CaZn2BiSb [Pmmm] by PET-OMAD-S (machine-learned potential) -> volume 28.2 Å³ per atom
VSe2 (vanadium diselenide) [P-3m1, no. 164] by LDA (remark: not the ground state) -> largest spin moment on one atom 0.001 μB, spin polarisation near the Fermi level 6.08 %
Ag5Ge2 [R-3m, no. 166] by PET-OMat-S (machine-learned potential) -> volume 18.9 Å³ per atom
RuCoNiSi6 [P3m1, no. 156], biaxially strained by +2% in the (0001) plane by GGA-PBEsol -> theoretical band gap 0.00 eV